Simulation summary

crystal, symmetry, system, functional, remark, result
CuNi5Se8, F-43m, "Sn substituting for Ni (4-fold site), 20% Sn", PBEsol+DMFT, -, largest paramagnetic-state d-shell local moment at long times 0.254 μ_B; max. instantaneous d moment 1.114 μ_B
tetragonal Tb2CoGa8, P4/mmm, "germanium-for-gallium substitution (site 2 of 3), doped with 12.5% germanium", PBEsol+DMFT, not the ground state, largest paramagnetic-state d-shell local moment at long times 0.087 μ_B; max. instantaneous d moment 1.360 μ_B
Rh2Co, -, "(0001) thin film, thickness ≈ 13 Å, indexed as {111} in the underlying cubic cell", PBEsol+DMFT, -, largest paramagnetic-state d-shell local moment at long times 0.854 μ_B; max. instantaneous d moment 1.666 μ_B; quasiparticle mass renormalization 1.793
cubic MgFe3O4, Pm-3m, -, PBEsol+DMFT, -, largest paramagnetic-state d-shell local moment at long times 3.843 μ_B; max. instantaneous d moment 3.863 μ_B
tetragonal VMo4Si10, I4/mmm, -, PBEsol+DMFT, -, largest paramagnetic-state d-shell local moment at long times 0.184 μ_B; max. instantaneous d moment 1.816 μ_B
FeCo2Pt, -, "(100) film, about 7 Å thick, with Mn for the outermost Fe", PBEsol+DMFT, -, largest paramagnetic-state d-shell local moment at long times 4.009 μ_B; max. instantaneous d moment 4.094 μ_B
CrIrGa2, Fm-3m, -, PBEsol+DMFT, -, largest paramagnetic-state d-shell local moment at long times 3.060 μ_B; max. instantaneous d moment 3.381 μ_B
ScGa2AlN4, Cmmm, "Ti substituting for Ga, 1 in 8", PBEsol+DMFT, -, largest paramagnetic-state d-shell local moment at long times 0.772 μ_B; max. instantaneous d moment 1.418 μ_B